Simulation summary

At the ωB97X-D3(BJ) level, the insertion SiH(CH₃)₃(g) + SiHCl(g) → CH₃SiH(CH₃)SiHClCH₃(g) shows a partial charge on the reaction-site silicon of the product (Hirshfeld) of 0.25 e.